Computed values

β-Ga2O3 (C2/m) containing F_O defects at 6.3×10²⁰ cm⁻³ (1.11% of all O sites), neutral dopants periodically arranged on Cs sites adjoining 3 Ga (including 1 tetrahedral), undoped lattice constants from r2SCAN, SOC omitted | LAK on r2SCAN geometries (remark: not checked against measurements; another form is close in energy, and other methods may prefer it) | rigid-band EF − E_CBM of the pure host at equal electron concentration: 0.820 eV | density of states at EF with the host bands unperturbed and EF shifted to give the same electron concentration: 1.4e+21 per eV per cm³